Calculated properties

1. zincblende AlAs [F-43m, no. 216], lithium incorporated on the aluminum sublattice: DD-RSH-CAM nearest-neighbour Li–As distance, charge state 0 2.44 angstrom, off-centre displacement of the Li atom at charge 0 0.10 angstrom
2. freestanding (101)-oriented ZrO2 thin film 8 cation layers thick, cut from the ferroelectric orthorhombic Pca2_1 phase, polar axis ∥ c, 3 O removed and 3 NH put in instead at each surface of a 37 Å² cell: PBEsol on r²SCAN+rVV10 geometries (remark: not checked against measurements; it may have no barrier to the lower form; sensitive to the arrangement of H; only metastable) vacuum level of the positively polarized surface relative to the negatively polarized surface -1.39 eV
3. CH3 adsorbed on Al-terminated Al3Ta(110) precovered with 2.9 C2H5 per nm², 1.4 nm² cell: rev-vdW-DF2 net Bader charge of the adsorbate -0.71 e, adsorption-induced work function change 0.09 eV, ω_max of the adsorbate (harmonic) 3002 cm-1
4. Ti [P63/mmc], Li on Ti's site at the top of the slip by 1/3[-12-10] on (10-10): r2SCAN (remark: this method probably overstates the magnetism) magnetic moment of Li at the site nearest the fault plane 0.01 Bohr magnetons, m_Li away from the fault (bulk-like site) 0.00 Bohr magnetons
5. bilayer of PtSSe (Se-Pt-S from the bottom) on HfS2 in AbC AcB stacking, registry given bottom first, anions in caps, strained to a shared lattice constant a: optB86b-vdW (remark: not checked against measurements; sensitive to the choice of valence shells) interlayer separation measured between the facing planes of atoms 3.038 angstrom
6. TS of the silylation NiCl2(g) + SiH2Cl2(g) → Ni(SiHCl2)Cl(g) + HCl(g), along the singlet reaction coordinate: ωB97X-V r(H–Cl) for the bond being formed 1.74 angstrom, Mayer bond order of the forming H-Cl bond 0.32
7. supported Bi_4 cluster on bare TaC(100), lowest total energy among the structures sampled, no cluster-surface reaction: PBEsol (remark: the same calculation in r2SCAN+rVV10 missed its lab check) energy per atom to break the cluster up completely into isolated adatoms on the surface -0.22 eV, detachment energy of one atom to an isolated adatom -0.10 eV, cluster binding energy per atom with respect to atoms in vacuum (> 0 if bound) 3.01 eV, fragmentation energy into adsorbed clusters of 2 and 2 atoms -0.39 eV
8. zinc-blende GaAs [F-43m], As on Ga's site next to S on As's site, charge +1, atom: S with 3 Ga at 2.35 to 2.36 Å, part of the defect: r²SCAN ΔSCF (remark: such values missed their lab check, which had only other elements; one k-point can split like atoms by about 0.3 eV) S 2p core-level binding energy shift relative to substitutional S on the As site in charge state +1 -0.86 eV, S 2p initial-state CLS vs. S_As (q = +1) -0.98 eV, core-hole screening contribution to the S 2p binding-energy shift with respect to substitutional S_As with charge +1 0.12 eV
9. the gas-phase oxidative addition Ru(Me-amd)2(CO) + CH4 → RuH(Me-amd)2(CH3)(CO), Me-amd: N,N'-dimethylacetamidinate: ωB97M-V//ωB97X-D3(BJ) (remark: this method missed its lab check on activation energies; one step's saddle wasn't found in DFT) TS enthalpy at 298 K relative to separated reactants (singlet pathway, step 2 of 2) 117.9 kJ mol⁻¹
10. zircon-type HfSiO4, phosphorus incorporated on the silicon sublattice next to boron incorporated on the silicon sublattice, charge 0, atom: P with 4 O at 1.54 Å, part of the defect: HSE06 ΔSCF on r²SCAN geometries (remark: such values missed their lab check, which had only other elements) P 2p core-level binding energy shift relative to substitutional P on the Si site in charge state +1 -0.27 eV
11. α-cristobalite SiO2(101) with 4.9 OCH3 per nm², etch step (*O)3Si(OCH3) + HCl(g) → (*O)3SiCl + CH3OH(g) (HCl replacing OCH3), 1.63 nm² cell: r²SCAN+rVV10 (remark: this method missed its lab check on barriers) energy barrier from the adsorbed reactants to the transition state 1.28 eV, E(TS) − E(separated reactants) 0.91 eV, reverse barrier from the adsorbed products 1.03 eV, effective barrier (largest energy rise from an earlier to a later state along the pathway, including desorption) 1.28 eV
12. amorphous Si3N4 with 4.3 NH2 and 4.3 NH per nm², etch step (*N)3Si(NH2) + HF(g) + NH3(g) → (*N)3SiF + NH3(g) + NH3(g) (HF replacing NH2, with NH3 as the proton's relay), at the Si that starts bonded to N at 1.73, N at 1.73, N at 1.79 and N at 1.79 Å, whose 1.73 Å bond breaks, 1.16 nm² cell: rev-vdW-DF2//r²SCAN+rVV10 (remark: not checked against measurements; a proton is already shared or passed in the adsorbed state; one patch of a glass that a learned potential made; one site of one small amorphous model; the surface is metastable, as it has a lower form) energy of co-adsorption of both molecules prior to reaction (exothermic negative) -1.47 eV
13. orthorhombic Sb2Se3, potassium interstitial defect: r²SCAN+rVV10 Q_Bader(K), q = +1 0.73 e
14. amorphous oxide of Ga and Zn in the atomic ratio 5:1, O atom (bonded to 2 Ga and 1 Zn; 2.34 Å from the defect) at an O vacancy (charge 0; the missing O was bonded to 3 Ga; nearest metals Ga at 1.2 Å, Ga at 1.7 Å, Ga at 2.6 Å, Ga at 3.1 Å and Ga at 3.1 Å): LAK on r²SCAN geometries (remark: such values missed their lab check; a learned potential made the glass; includes a lasting rearrangement of the glass) ¹⁷O quadrupolar coupling constant C_Q 4.92 MHz
15. clean Rh(111) surface, band of the antisymmetric Rh-O stretch of O bonded to three Rh (4 modes per cell) at the reacting site after the step O2 → O* + O* (O2 dissociates at its O-O bond), cell area 1.0 nm²: PBEsol (remark: not checked against measurements; the product may have lower forms) IR intensity per cell with the field normal to the surface 0.0 km/mol
16. InAl3As4 [P-43m], O on As's site, an ordered alloy, with the pure elements as reservoirs: rev-vdW-DF2 with HSE06 band edges (remark: not checked against measurements) energy of defect formation with the Fermi level at the gap centre -1.87 eV, stable charge state q at midgap EF -1 e
17. rutile TiO2 [P42/mnm], Hg on Ti's site, charge -1, spin 1/2, about Ci symmetry, nucleus: O with 2 Ti at 1.83 to 1.86 Å and 1 Hg at 2.31 Å, 2.31 Å from the atom with the most spin, mean of 2 alike: HSE06 (remark: this charge is never the stable one) isotropic part of the ¹⁷O hyperfine tensor 0.06 MHz, ¹⁷O dipolar hyperfine coupling T (A∥ = a_iso + 2T) -4.43 MHz, ¹⁷O CQ -1.86 MHz, asymmetry of the EFG tensor 0.85, Voronoi atomic spin population ρ 0.023 electrons, p-orbital spin population in the atom's PAW sphere 0.022 electrons
18. dissociation of adsorbed CH3CH2I into CH3CHI* and H* on Ru(0001) bearing 1.3 2,4-dimethylpentadienyl per nm², 1.59 nm² cell, dmpd: 2,4-dimethylpentadienyl: rev-vdW-DF2 (remark: this method missed its lab check on clean surfaces' barriers; only an estimate, as no saddle converged; the clean surface's cell may differ in width; the clean surface's value is doubtful; further bonds break past the saddle) TS energy shift, covered minus clean surface, gas-referenced 0.92 eV
19. reaction Al(C2H5)2(dmap)* → Al(C2H5)2* + dmap* on Al-terminated θ-CuAl2(001), dmap: 1-dimethylamino-2-propoxide: rev-vdW-DF2 (remark: this method missed its lab check; no saddle, and the path may rise further) proposed-path barrier height above the adsorbed initial state 0.65 eV, apparent barrier along the proposed path, referenced to the gas-phase reactant -1.15 eV
20. aqueous [WCl(OH)4(H2O)]⁻, octahedral, triplet: B3LYP-D4/C-PCM with no outer waters distance from the most positive H to its bonded O atom 0.972 angstrom, ZPVE 202.8 kJ mol⁻¹, coordination number of W 6
21. 3C-SiC, silver incorporated on the silicon sublattice, 3C polytype, charge 0, spin 3/2, about Td symmetry, nucleus: C with 3 Si at 1.85 Å and 1 Ag at 2.14 Å, 2.14 Å from the atom with the most spin, mean of 4 alike: HSE06 ¹³C hyperfine A-tensor eigenvalue closest to zero 2.09 MHz, ¹³C hyperfine principal value A2 (intermediate in magnitude) 2.09 MHz, principal ¹³C hyperfine coupling constant of largest magnitude 40.9 MHz, core contribution to A_iso(¹³C) -16.5 MHz
22. near-interface H_i at the InP(001)/pseudomorphic In0.5Ga0.5As interface, d = 7.0 Å from interface 1 into InP, 1 P bond(s) for q = +1, 1 In bond(s) for q = -1: HSE06 (remark: one site in one model; one charge is only metastable; its depth differs with its charge; this method missed its lab check; includes rebonding) Franck–Condon (vertical) charge transition level, 0 → +1, above the In0.5Ga0.5As valence band edge 0.43 eV, lattice relaxation energy following the vertical 0 → +1 transition 0.72 eV, configuration-coordinate difference ΔQ between the +1 and 0 charge states 7.8 amu^½ Å
23. near-interface V_Si in the HfO2/SiO2/Si(110) gate stack, Si side of interface 1 (upper Si(110) face adjoining SiO2), depth 2.8 Å, site with 4 Si neighbors: HSE06 (remark: one site in one model; one charge is only metastable; includes a wider rearrangement of the stack; this method missed its lab check) thermodynamic transition level ε(+1/0) relative to the Si valence band maximum -0.31 eV, energy from the +1/0 defect level up to the conduction band minimum of silicon 1.43 eV, (+1/0) charge transition level above the VBM of amorphous SiO2 3.24 eV, EC − Et (+1/0, a-SiO2) 4.24 eV, (+1/0) charge transition level above the VBM of amorphous HfO2 2.55 eV, EC − Et (+1/0, a-HfO2) 3.00 eV
24. an Al vacancy near the interface of Si3N4 on the polar faces of Al0.25Ga0.75N, 3.2 Å into the Al0.25Ga0.75N from interface 1, the metal face, (0001), of Al0.25Ga0.75N against Si3N4, at a site bonded to 4 N, Fermi level at the VBM of Al0.25Ga0.75N, against fcc Al: r2SCAN (remark: one site in one model; the defect moves or rebonds away from this site; not checked against measurements) defect formation energy in charge state -1 10.00 eV, defect formation energy in charge state -2 11.36 eV